DFT results

Calculations on SiH3Cl* dissociation to SiH2Cl* + H* on the Co/Si termination of CoSi(100), Cp-precovered at 1.9 nm⁻² (1.56 nm² of surface per periodic cell) with RPBE//rev-vdW-DF2 (remark: it may split as it lands) yield an energy barrier for the surface reaction from the adsorbed initial state of 0.40 eV.